Simulation summary

Compound  Theory  Remark  Adsorption energy from the free atom (negative if bound) [eV]
one adsorbed Cr atom on an Cu(100) substrate  RPBE  the same calculation in r2SCAN+rVV10 missed its lab check on metal adatoms  -1.964
single Ga atom adsorbed on the Cl-passivated Si(100)-2×1 surface with one Cl per dimer atom  rev-vdW-DF2  the same calculation in r2SCAN+rVV10 missed its lab check on metal adatoms  -1.722
one adsorbed Si atom on an Pt(100) substrate  r²SCAN+rVV10  not checked against measurements  -7.761